Computed values

Calculations on Ca on Si's site in 4H-SiC in P63mc (4H polytype, charge -1, spin 1/2, on the quasi-cubic site of Si, about Cs symmetry, nucleus: C with 3 Si at 1.84 to 1.86 Å and 1 Ca at 2.23 Å, with the most spin) with DD-PBE0 on HSE06 geometries yield an isotropic ¹³C hyperfine coupling a of 57.3 MHz, an axial ¹³C hyperfine coupling b (A∥ = a + 2b) of 54.0 MHz and a net spin on the atom (in its Voronoi cell) of 0.565 electrons.
Calculations on an O atom (bonded to 2 Ga and 1 Zn at 1.82 to 1.93 Å) (the lower in coupling of 2 such) in amorphous multicomponent oxide with In, Ga and Zn cations in a mole ratio of 1:2:1 (sample 7, generated by quenching, no defect introduced) with HSE06 on r2SCAN geometries (remark: such values missed their lab check; a learned potential made the glass) yield a quadrupole coupling C_Q of ¹⁷O of 5.02 MHz.
Calculations on the elementary step CH2NCH* + * → CHNCH* + H* on Pt(111) with r2SCAN+rVV10//rev-vdW-DF2 (remark: not checked against measurements) yield a reaction energy (each species adsorbed separately) of 0.04 eV.
With ωB97M-V/SMD//B3LYP-D4, we obtain for the aqueous reaction of water with the SiGe model cluster GeH2(SiH3)-SiH3 that breaks the Ge–Si bond (4 additional explicit water molecules, pure water, direct pathway without an adduct) (remark: this method missed its lab check; the change with temperature is unreliable; a structure keeps a stray imaginary mode; ωB97M-V's barriers for Ge and SiGe are far above those from measured etch rates) a Gibbs energy barrier at 80 °C (largest rise from the reactants or any minimum reached first) of 204.9 kJ/mol, a log10 of the Eyring rate per bond in s⁻¹ (80 °C, in pure water) of -17.4, a Gibbs energy barrier at 160 °C (largest rise from the reactants or any minimum reached first) of 216.6 kJ/mol and a log10 of the Eyring rate per bond in s⁻¹ (160 °C, in pure water) of -13.2.
With r2SCAN+rVV10, we obtain for a van der Waals bilayer of MoSSe in AbA BcB registry with the S sides of its two S-Mo-Se layers facing each other (under a normal load of 2 GPa, stacking sequence read from the bottom, uppercase = anion) (remark: not checked against measurements) an interlayer spacing between the facing atomic planes of 2.862 Å, an electrostatic potential step (vacuum above minus below) of -96.1 mV, an interlayer shear mode of rigid layers of 24.9 cm-1, an interlayer breathing mode of rigid layers of 44.0 cm-1, a splitting of the top two valence bands at K of 100 meV and a mean electrostatic potential at the upper layer's atoms minus the lower's of -93.9 mV.
With RPBE on r2SCAN+rVV10 geometries, we obtain for a shorted capacitor of polar (Pca21) Hf0.5Zr0.5O2 (001) between ZrN(110) electrodes (8 cation planes thick, ordered alloy, rock-salt ZrN strained to fit the film, abrupt single-domain model, polarization counted from cubic fluorite) (remark: not checked against measurements; the electrode is strained by up to 6.4%; an electrode reconstructed) an out-of-plane electric field in the film (negative if it opposes the polarization) of -1.3 MV/cm.
Calculations on tetragonal (P42/nmc) HfO2 with Sc on 9.38% of the cation sites and V on 9.38% of the cation sites (stress-free, one quasi-random Hf26Sc3V3O64 cell) with HSE06 on r2SCAN+rVV10 geometries (remark: not checked against measurements; the tetragonal cell is distorted, and is tetragonal only on average) yield a calculated band gap (counting any defect levels) of 3.57 eV.
With rev-vdW-DF2, we obtain for the decomposition of surface-bound MoOCl4 to surface-bound MoOCl3 and Cl on Mo(321) with 5.4 coadsorbed Al atoms per nm² (A = 1.11 nm²) (remark: this method missed its lab check on clean surfaces' barriers; an adsorbed state may be short-lived; it may split as it lands) an activation barrier from the adsorbed reactant of 0.01 eV.
With DD-PBE0 on HSE06 geometries, we obtain for a pair made of a Cu interstitial defect and a Mg-for-Al substitution (Cu_i–Mg_Al) in α-Al2O3 (charge +1, spin 1/2, about C1 symmetry, nucleus: Cu with 6 O at 1.94 to 2.09 Å, 1 Mg at 2.20 Å and 1 Al at 2.26 Å, part of the defect and with the most spin) a net spin on the atom (in its Voronoi cell) of 0.740 electrons.
With r2SCAN-D4//ωB97X-D3(BJ), we obtain for the gas-phase dissociative ionization e⁻ + TiCl3(dmp) → TiCl2(dmp) + Cl⁺ + 2 e⁻ (dmp: 3-dimethylaminopropyl) (remark: not checked against measurements) a thermochemical threshold energy at 0 K of 16.95 eV.
With r2SCAN+rVV10, we obtain for the reaction N-Zr(NEtMe)3* + NH3 + NH3 → N-Zr(NH2)(NEtMe)2* + HNEtMe + NH3 (co-reactant's ligand exchange; following N-H* + Zr(NEtMe)4 → N-Zr(NEtMe)3* + HNEtMe; the grafted Zr is bonded to one NH and one NH2 of the surface) on NH2/NH-terminated β-Si3N4(0001) (6.0 and 6.0 nm⁻², respectively) (simulation cell of area 1.50 nm²) a length of the new Zr-N bond in the product of 2.06 Å.
Calculations on the ligand transfer F* + HCl → Cl* + HF, which hands Cl to a top Hf atom (originally bonded to 6 F) on HfF4(-111) (1.78 nm² cell) with r2SCAN+rVV10 yield a length of the new Cl-Hf bond in the product of 2.32 Å.